Simulation summary

1. trigonal Ga3InAs2Sb2(11-20) (space group P3m1), 10.7 Å thick film: r2SCAN meta-GGA calculated band gap 0.9 eV